First-principles data

When Ba3O9SnTi2 [Cmm2] (ε_[010] = -1.2%, uniaxial) is calculated with r2SCAN, the maximum distance from O to its first-shell neighbors is 2.079 Å and the average Poisson strain is 0.347 %. When CuAu-I-type MnPd is calculated with r2SCAN (remark: not the ground state), the net magnetization is 2.30 Bohr magnetons per atom. We ran RPBE on rock-salt barium monoselenide [Fm-3m] and found that its hole effective mass (harmonic mean over directions) is 0.495 m_e. When Hg2S6TeZn5 [R3m] (+1% equibiaxial strain in (0001)) is calculated with Stillinger-Weber (force field), the strain-induced change in total energy is 2.372 meV per atom and the average in-plane stress (σ_xx + σ_yy)/2 (tensile > 0) is 1.662 GPa.